AsGa, (110) surface, thickness t = 16.3 Å by MACE-MPA-0 (machine-learned potential) → surface energy 0.57 J/m²; vs experiment: surface energy 0.76 J/m² ((110) face, fracture surface energy)
γ-CuI [F-43m], (110) surface, 8.4 Å film by PBE+D3(BJ) → surface energy 0.29 J/m²